Calculated properties

r2SCAN predicts that LaRh2GeSi (I4mm) has a Bader partial charge averaged over La sites of 1.57 e, a Bader partial charge averaged over Rh sites of -0.83 e, a Bader partial charge averaged over Ge sites of -0.23 e and a Bader partial charge averaged over Si sites of 0.31 e. r²SCAN+U gives NiRuF5 (C2/c) a Ni 3d electron count per atom (filled states) of 8.1, a mean energy of the filled nickel 3d states measured from the valence band edge of -4.46 eV, a Ru 4d electron count per atom (filled states) of 6.0, a mean energy of the filled ruthenium 4d states measured from the valence band edge of -2.49 eV, a F 2p electron count per atom (filled states) of 5.6 and a mean energy of the filled fluorine 2p states measured from the valence band edge of -5.68 eV. HSE06 gives Ba5V5O14 (C2) a largest magnitude of the magnetisation integrated over one V-centred atomic sphere of 1.48 μ_B. r2SCAN predicts that CaSn2Y2 (P4/mbm) has an elastic shear modulus of 39.7 GPa, an elastic modulus of 97.0 GPa, a Poisson's ratio σ of 0.22, a density of 5.22 g/cm³, a bulk modulus (K) of 58.1 GPa and a universal anisotropy index (5G_V/G_R + K_V/K_R − 6) of 0.17. HSE06 gives O13P3V3Zn (P2_1/m) a largest magnitude of the magnetisation integrated over one V-centred atomic sphere of 1.59 μ_B. HSE06 gives TlSrO2Cl (P21/m) a calculated electronic band gap of 3.39 eV. r2SCAN predicts that silicon (Si) (Cm) has a Si 3p electron count per atom (filled states) of 2.8 and a mean energy of the filled silicon 3p states measured from the valence band edge of -3.06 eV. r2SCAN gives the Mössbauer hyperfine parameters of 121Sb in La2PtRh4Sb3 (P-4m2) a mean IS (vs. InSb) of 1.62 mm/s. r2SCAN gives La5Ni4 (C2/m) a La 5d projected DOS at the Fermi level (states/eV per La atom) of 1.08, a La 4f projected DOS at the Fermi level (states/eV per La atom) of 0.10 and a Ni 3d projected DOS at the Fermi level (states/eV per Ni atom) of 0.35. r²SCAN+U predicts that CrVO3 (R-3) has an absolute value of eQV_zz/h at the vanadium nucleus of 9.69 MHz, a highest nuclear quadrupole resonance frequency of vanadium of 2.08 MHz, a principal component of the electric field gradient at the oxygen site of -4.00 ×10²¹ V/m², a (V_xx − V_yy)/V_zz at the O site of 0.27, an absolute value of eQV_zz/h at the oxygen nucleus of 2.47 MHz and a highest nuclear quadrupole resonance frequency of oxygen of 0.731 MHz. r²SCAN+rVV10 shifted to the HSE06 gap gives K3La2TbSe6 (C2/m) a refractive index n for 589 nm light polarised normal to (001) of 2.28, a refractive index n along [010] at λ = 589 nm of 2.46 and a refractive index along the a axis at 589 nm of 2.46. r2SCAN predicts that Al3In2RhY3 (P-62m) has a product of resistivity and electron mean free path along the least favourable axis of 28.2 ×10⁻¹⁶ Ω m². r²SCAN+rVV10 gives Bi5Mg7 (C2/m) a CIE L* of 72, an a* coordinate in CIELAB color space of -1, a CIELAB b* of -7 and a CIELAB chroma C* of 7. r2SCAN gives Ni3Ir2Zn2 (C2/m) (remark: metallic, and in good metals electrons carry most of the heat) a Pugh ratio (K/G) of 2.56, a v_l of 4.83 km/s, a transverse sound velocity of 2.45 km/s, a Debye velocity of 2.74 km/s, a Debye temperature θ_D of 353 K and a κ_L,min of 1.0 W/mK. r2SCAN predicts that Ba2Au6Sn3 (P-62m) has a principal component of the electric field gradient at the barium site of -0.64 ×10²¹ V/m², a (V_xx − V_yy)/V_zz at the Ba site of 0.00, an absolute value of eQV_zz/h at the barium nucleus of 3.68 MHz, a highest nuclear quadrupole resonance frequency of barium of 1.84 MHz, a principal component of the electric field gradient at the tin site of -5.75 ×10²¹ V/m² and a (V_xx − V_yy)/V_zz at the Sn site of 0.70. r2SCAN gives As4CaFe4Rb (P4/mmm) an elastic stiffness C11 of 94.0 GPa, an elastic stiffness C12 of 31.2 GPa, an elastic stiffness C13 of 30.4 GPa, an elastic stiffness C33 of 61.5 GPa, an elastic stiffness C44 of 17.7 GPa and an elastic stiffness C66 of 36.6 GPa.